Simulation summary

HSE06 gives a neutral Zn-on-Cd antisite defect (Zn_Cd) (site 1 of 2) in ZnCd3O4 (Cmmm) (32-atom host supercell, chemical potentials taken from the elemental phases) (remark: doubtful: it includes the strain energy of another functional's geometry) a defect formation energy of -0.58 eV.
WC predicts that a (110) slab of PdLiH (P4/mmm) (film thickness 21.4 Å) has a workfunction of 3.45 eV.
r2SCAN+D3(BJ) predicts that a neutral Na-on-K antisite in KNa2Ag3P2 (R-3m) (32-atom cell, from the pure elements) (remark: doubtful: it includes the strain energy of another functional's geometry) has a defect formation energy of 0.59 eV.
r²SCAN predicts that Y replacing Tb (Y_Tb) in Al2Tb (Fd-3m) (sublattice concentration 1/8) has a D(E) averaged from about 0.4 eV below to about 0.4 eV above E_F of 1.474 states/eV per atom, an electron spin polarization in an energy window around E_F of -72.02 %, a cell spin magnetic moment of 45.01 μ_B and a largest atomic spin magnetic moment of 6.247 μ_B.